DFT results

ZrCp(NMe2)3 adsorbed on bare monoclinic HfO2(-111), undissociated, 0.76 molecules/nm² by rev-vdW-DF2//r2SCAN+rVV10 (remark: not checked against measurements) → adsorption energy (negative if bound) -2.45 eV